Simulation summary

Formula, System, Method, Remark, Result
amorphous In-Ga-Zn oxide (In:Ga:Zn = 4:2:3), "O atom (bonded to 1 In, 1 Ga and 1 Zn; 3.67 Å from the defect) at an O vacancy holding one H (charge -1; as H on metal; the missing O was bonded to 2 In and 1 Ga; nearest metals In at 1.8 Å, In at 1.8 Å, Ga at 2.1 Å, In at 3.1 Å and Ga at 3.2 Å)", LAK on r2SCAN geometries, "such values missed their lab check; a learned potential made the glass; it may ionize in a larger cell; metals trap two of the electrons, and in HSE06 such forms are almost never as stable as charge +1", C_Q (e²qQ/h) of ¹⁷O 3.93 MHz
amorphous indium-gallium oxide (3:1 In:Ga), "O atom (bonded to 2 In and 1 Ga; 3.34 Å from the defect) at an O vacancy (charge +2; the missing O was bonded to 2 In and 1 Ga; nearest metals Ga at 2.1 Å, In at 2.5 Å, In at 2.7 Å, In at 3.1 Å and In at 3.2 Å)", LAK on r2SCAN geometries, such values missed their lab check; a learned potential made the glass, C_Q (e²qQ/h) of ¹⁷O 4.84 MHz
"In-Ga-Zn oxide (amorphous, 2:3:1 metal atomic ratio)", "O atom (bonded to 2 In and 1 Ga; 3.89 Å from the defect) at an O vacancy (charge +2; the missing O was bonded to 4 In; nearest metals In at 2.0 Å, In at 2.3 Å, In at 2.3 Å, In at 2.4 Å and Ga at 3.8 Å)", LAK on r2SCAN geometries, such values missed their lab check; a learned potential made the glass; includes a lasting rearrangement of the glass, C_Q (e²qQ/h) of ¹⁷O 4.65 MHz
amorphous In-Ga-Zn oxide (In:Ga:Zn = 1:2:1), "O atom (bonded to 3 In; 3.08 Å from the defect) at an O vacancy (charge 0; the missing O was bonded to 2 In, 1 Ga and 1 Zn; nearest metals Zn at 1.7 Å, In at 2.1 Å, In at 2.1 Å, Ga at 2.5 Å and In at 3.3 Å)", HSE06 on r2SCAN geometries, such values missed their lab check; a learned potential made the glass, C_Q (e²qQ/h) of ¹⁷O 5.45 MHz
amorphous gallium-zinc oxide (1:1 Ga:Zn), "O atom (bonded to 2 Ga and 2 Zn; 3.34 Å from the defect) at an O vacancy (charge 0; the missing O was bonded to 2 Ga and 1 Zn; nearest metals Zn at 1.5 Å, Ga at 1.6 Å, Ga at 2.5 Å, Zn at 3.0 Å and Ga at 3.3 Å)", LAK on r2SCAN geometries, "such values missed their lab check; a learned potential made the glass; the sign means little, as η is near 1", C_Q (e²qQ/h) of ¹⁷O 2.47 MHz
"In-Ga-Zn oxide (amorphous, 3:2:1 metal atomic ratio)", "O atom (bonded to 2 Ga and 1 Zn at 1.83 to 1.96 Å), non-defective cell, melt-quench realization 5", LAK on r2SCAN geometries, such values missed their lab check; a learned potential made the glass, C_Q (e²qQ/h) of ¹⁷O 3.76 MHz
"In-Ga-Zn oxide (amorphous, 2:1:3 metal atomic ratio)", "O atom (bonded to 2 Ga and 1 Zn; to 1 Ga and 2 Zn without the defect; 2.22 Å from the defect) at an O vacancy (charge +2; the missing O was bonded to 2 Ga and 2 Zn; nearest metals Ga at 2.1 Å, Zn at 2.2 Å, Zn at 2.4 Å, Ga at 2.4 Å and Zn at 3.2 Å)", r²SCAN, such values missed their lab check; a learned potential made the glass, C_Q (e²qQ/h) of ¹⁷O 5.28 MHz; EFG asymmetry parameter η 0.53
amorphous Ga2O3 (a-Ga2O3), "O atom (bonded to 3 Ga; 2.61 Å from the defect) at an O vacancy with one H 2.5 Å away (charge -1; as H on metal; the missing O was bonded to 3 Ga; the metals nearest to the vacant site are Ga at 1.1 Å, Ga at 1.6 Å, Ga at 2.5 Å, Ga at 3.1 Å and Ga at 3.4 Å)", HSE06 on r2SCAN geometries, such values missed their lab check; a learned potential made the glass; metals trap two of the electrons, C_Q (e²qQ/h) of ¹⁷O 5.69 MHz
amorphous indium-zinc oxide (1:3 In:Zn), "O atom (bonded to 4 Zn at 1.94 to 2.10 Å), non-defective cell, melt-quench realization 6", r2SCAN with semicore states, such values missed their lab check; a learned potential made the glass, C_Q (e²qQ/h) of ¹⁷O 2.29 MHz
amorphous gallium-zinc oxide (5:1 Ga:Zn), "O atom (bonded to 3 Ga; to 3 Ga and 1 Zn without the defect; 3.82 Å from the defect) at interstitial H (charge +1; as a hydroxyl; nearest metals Ga at 2.3 Å, Zn at 2.4 Å, Zn at 2.8 Å, Ga at 3.0 Å and Ga at 3.3 Å)", r²SCAN, such values missed their lab check; a learned potential made the glass, C_Q (e²qQ/h) of ¹⁷O 4.50 MHz; EFG asymmetry parameter η 0.13
amorphous indium-zinc oxide (2:1 In:Zn), "O atom (neighbours Zn at 1.88 Å (which has 4 O), In at 2.09 Å (5 O), In at 2.13 Å (6 O); 3.49 Å from the defect) at an O vacancy (charge +2; the missing O was bonded to 3 In; nearest metals In at 2.1 Å, In at 2.5 Å, In at 2.8 Å, Zn at 3.0 Å and Zn at 3.3 Å)", HSE06 on r2SCAN geometries, such values missed their lab check; a learned potential made the glass; includes a lasting rearrangement of the glass, C_Q (e²qQ/h) of ¹⁷O 5.47 MHz; EFG asymmetry parameter η 0.36
amorphous In-Ga oxide (In:Ga = 2:1), "O atom (bonded to 2 In and 2 Ga at 1.93 to 2.22 Å), defect-free, quenched sample 3", r2SCAN with semicore states, such values missed their lab check; a learned potential made the glass, C_Q (e²qQ/h) of ¹⁷O -2.31 MHz
amorphous In2O3, "O atom (bonded to 4 In; to 3 In without the defect; 2.90 Å from the defect) at interstitial H (charge -1; as a hydroxyl; nearest metals In at 2.6 Å, In at 2.7 Å, In at 2.7 Å, In at 2.7 Å and In at 2.9 Å)", r²SCAN, "such values missed their lab check; a learned potential made the glass; it may ionize in a larger cell; metals trap two of the electrons, and in HSE06 such forms are almost never as stable as charge +1", C_Q (e²qQ/h) of ¹⁷O 2.78 MHz; EFG asymmetry parameter η 0.36
"In-Ga-Zn oxide (amorphous, 4:1:1 metal atomic ratio)", "O atom (bonded to 4 In; 3.28 Å from the defect) at an O vacancy holding one H (charge -1; as H on metal; the missing O was bonded to 3 In and 1 Zn; nearest metals In at 1.9 Å, Zn at 2.2 Å, In at 2.3 Å, In at 2.5 Å and Ga at 3.2 Å)", LAK on r2SCAN geometries, "such values missed their lab check; a learned potential made the glass; it may ionize in a larger cell; metals trap two of the electrons, and in HSE06 such forms are almost never as stable as charge +1", C_Q (e²qQ/h) of ¹⁷O 2.42 MHz
"In-Ga-Zn oxide (amorphous, 10:1:1 metal atomic ratio)", "O atom (bonded to 3 In and 1 Zn at 1.99 to 2.49 Å), non-defective cell, melt-quench realization 7", r2SCAN with semicore states, such values missed their lab check; a learned potential made the glass, C_Q (e²qQ/h) of ¹⁷O 3.78 MHz
amorphous gallium-zinc oxide (2:1 Ga:Zn), "O atom (bonded to 2 Ga and 1 Zn at 1.83 to 1.98 Å), non-defective cell, melt-quench realization 3", LAK on r2SCAN geometries, such values missed their lab check; a learned potential made the glass, C_Q (e²qQ/h) of ¹⁷O 5.58 MHz
"InGaZnO4 (amorphous, low density, 5.24 g/cm³)", "O atom (bonded to 1 In, 1 Ga and 1 Zn; 3.37 Å from the defect) at an O vacancy holding one H (charge -1; as H on metal; the missing O was bonded to 1 In, 1 Ga and 1 Zn; nearest metals Ga at 1.5 Å, Zn at 1.7 Å, In at 2.3 Å, Zn at 3.0 Å and Zn at 3.3 Å)", r²SCAN, "such values missed their lab check; a learned potential made the glass; it may ionize in a larger cell; metals trap two of the electrons, and in HSE06 such forms are almost never as stable as charge +1", C_Q (e²qQ/h) of ¹⁷O 4.83 MHz; EFG asymmetry parameter η 0.52
amorphous In-Ga-Zn oxide (In:Ga:Zn = 3:1:2), "O atom (of a hydroxyl; neighbours Zn at 1.92 Å (which has 4 O), Zn at 2.03 Å (5 O), Zn at 2.15 Å (4 O); H at 0.973 Å; 0.97 Å from the defect) at interstitial H (charge +1; as a hydroxyl; nearest metals Zn at 2.4 Å, Zn at 2.5 Å, Zn at 2.7 Å, Zn at 2.8 Å and Ga at 3.1 Å)", r²SCAN, such values missed their lab check; a learned potential made the glass, C_Q (e²qQ/h) of ¹⁷O -5.75 MHz; EFG asymmetry parameter η 0.71
amorphous gallium-zinc oxide (1:2 Ga:Zn), "O atom (bonded to 1 Ga and 3 Zn; 3.75 Å from the defect) at an O vacancy (charge 0; the missing O was bonded to 1 Ga and 2 Zn; nearest metals Ga at 1.5 Å, Zn at 1.5 Å, Zn at 2.1 Å, Ga at 3.2 Å and Zn at 3.4 Å)", HSE06 on r2SCAN geometries, such values missed their lab check; a learned potential made the glass, C_Q (e²qQ/h) of ¹⁷O 2.38 MHz
amorphous In-Zn oxide (In:Zn = 1:5), "O atom (bonded to 1 In and 3 Zn; 3.89 Å from the defect) at interstitial H (charge +1; as a hydroxyl; nearest metals Zn at 2.4 Å, Zn at 2.4 Å, Zn at 2.5 Å, Zn at 2.8 Å and Zn at 2.8 Å)", LAK on r2SCAN geometries, such values missed their lab check; a learned potential made the glass, C_Q (e²qQ/h) of ¹⁷O 3.19 MHz
amorphous indium-gallium oxide (1:2 In:Ga), "O atom (bonded to 1 In and 2 Ga at 1.84 to 2.05 Å), non-defective cell, melt-quench realization 6", r2SCAN with semicore states, such values missed their lab check; a learned potential made the glass, C_Q (e²qQ/h) of ¹⁷O 5.13 MHz
"In-Ga-Zn oxide (amorphous, 5:1:6 metal atomic ratio)", "O atom (bonded to 2 In and 2 Zn; 2.94 Å from the defect) at an O vacancy with one H 2.5 Å away (charge -1; as H on metal; the missing O was bonded to 3 In; the metals nearest to the vacant site are In at 1.9 Å, In at 2.2 Å, In at 2.4 Å, In at 2.5 Å and Ga at 3.6 Å)", r²SCAN, "such values missed their lab check; a learned potential made the glass; it may ionize in a larger cell; metals trap two of the electrons, and in HSE06 such forms are almost never as stable as charge +1; includes a lasting rearrangement of the glass", C_Q (e²qQ/h) of ¹⁷O -1.30 MHz; EFG asymmetry parameter η 0.38
amorphous indium-zinc oxide (5:1 In:Zn), "O atom (bonded to 3 In; to 3 In and 1 Zn without the defect; 3.12 Å from the defect) at an O vacancy (charge +2; the missing O was bonded to 3 In; nearest metals In at 2.2 Å, In at 2.4 Å, In at 2.7 Å, Zn at 2.9 Å and In at 3.4 Å)", HSE06 on r2SCAN geometries, "such values missed their lab check; a learned potential made the glass; the sign means little, as η is near 1", C_Q (e²qQ/h) of ¹⁷O -4.46 MHz
amorphous In-Ga-Zn oxide (In:Ga:Zn = 1:3:2), "O atom (bonded to 1 In, 1 Ga and 2 Zn; 3.05 Å from the defect) at an O vacancy (charge +2; the missing O was bonded to 1 In, 2 Ga and 1 Zn; nearest metals In at 2.0 Å, Ga at 2.3 Å, Zn at 2.4 Å, Ga at 2.4 Å and In at 2.7 Å)", r²SCAN, such values missed their lab check; a learned potential made the glass; includes a lasting rearrangement of the glass, C_Q (e²qQ/h) of ¹⁷O 3.05 MHz; EFG asymmetry parameter η 0.41
amorphous gallium-zinc oxide (1:5 Ga:Zn), "O atom (bonded to 4 Zn; 3.07 Å from the defect) (the higher in coupling of 2 such) at interstitial H (charge -1; as H on metal; nearest metals Zn at 1.6 Å, Zn at 1.7 Å, Zn at 2.8 Å, Zn at 3.1 Å and Zn at 3.2 Å)", r²SCAN, such values missed their lab check; a learned potential made the glass; usually not the lowest form at this charge; includes a lasting rearrangement of the glass, C_Q (e²qQ/h) of ¹⁷O -1.72 MHz; EFG asymmetry parameter η 0.70
amorphous indium-gallium oxide (1:1 In:Ga), "O atom (bonded to 3 In and 1 Ga; 3.77 Å from the defect) at interstitial H (charge -1; as H on metal; nearest metals Ga at 1.7 Å, In at 1.9 Å, Ga at 2.9 Å, Ga at 3.0 Å and In at 3.5 Å)", LAK on r2SCAN geometries, such values missed their lab check; a learned potential made the glass; usually not the lowest form at this charge, C_Q (e²qQ/h) of ¹⁷O 2.38 MHz
amorphous indium-gallium oxide (1:5 In:Ga), "O atom (bonded to 3 Ga; 2.68 Å from the defect) at an O vacancy with one H 2.9 Å away (charge -1; as H on metal; the missing O was bonded to 4 Ga; the metals nearest to the vacant site are Ga at 1.4 Å, Ga at 1.5 Å, Ga at 2.4 Å, Ga at 3.5 Å and Ga at 3.8 Å)", LAK on r2SCAN geometries, "such values missed their lab check; a learned potential made the glass; metals trap two of the electrons, and in HSE06 such forms are almost never as stable as charge +1", C_Q (e²qQ/h) of ¹⁷O 5.13 MHz
amorphous In-Zn oxide (In:Zn = 1:1), "O atom (bonded to 2 In and 2 Zn at 1.98 to 2.24 Å), defect-free, quenched sample 5", r2SCAN with semicore states, such values missed their lab check; a learned potential made the glass, C_Q (e²qQ/h) of ¹⁷O -4.14 MHz
"In-Ga-Zn oxide (amorphous, 1:4:1 metal atomic ratio)", "O atom (bonded to 3 Ga; 2.84 Å from the defect) at an O vacancy (charge 0; the missing O was bonded to 1 In, 2 Ga and 1 Zn; nearest metals Ga at 1.5 Å, Zn at 1.7 Å, Ga at 2.3 Å, In at 2.3 Å and Ga at 3.5 Å)", LAK on r2SCAN geometries, such values missed their lab check; a learned potential made the glass, C_Q (e²qQ/h) of ¹⁷O 4.74 MHz
"In-Ga-Zn oxide (amorphous, 2:1:2 metal atomic ratio)", "O atom (bonded to 2 In and 1 Ga; to 1 In, 1 Ga and 1 Zn without the defect; 2.58 Å from the defect) at an O vacancy with one H 2.2 Å away (charge -1; as H on metal; the missing O was bonded to 2 In and 1 Zn; the metals nearest to the vacant site are Zn at 1.7 Å, In at 2.0 Å, In at 2.4 Å, Zn at 2.9 Å and Ga at 3.5 Å)", r²SCAN, "such values missed their lab check; a learned potential made the glass; metals trap two of the electrons, and in HSE06 such forms are almost never as stable as charge +1", C_Q (e²qQ/h) of ¹⁷O 5.12 MHz; EFG asymmetry parameter η 0.21
amorphous indium-zinc oxide (1:2 In:Zn), "O atom (bonded to 2 In and 2 Zn; 2.80 Å from the defect) at an O vacancy holding two H (charge +2; as one H on metal and a hydroxyl; the missing O was bonded to 2 In and 1 Zn; nearest metals Zn at 1.9 Å, In at 2.0 Å, In at 2.0 Å, In at 3.2 Å and Zn at 3.9 Å)", r²SCAN, such values missed their lab check; a learned potential made the glass, C_Q (e²qQ/h) of ¹⁷O 2.80 MHz; EFG asymmetry parameter η 0.32
amorphous In-Ga-Zn oxide (In:Ga:Zn = 1:1:4), "O atom (bonded to 2 In and 2 Zn; 3.83 Å from the defect) at an O vacancy (charge +2; the missing O was bonded to 1 In, 1 Ga and 2 Zn; nearest metals Zn at 2.1 Å, Zn at 2.3 Å, Ga at 2.3 Å, In at 2.6 Å and Ga at 2.9 Å)", r²SCAN, such values missed their lab check; a learned potential made the glass, C_Q (e²qQ/h) of ¹⁷O -2.10 MHz; EFG asymmetry parameter η 0.30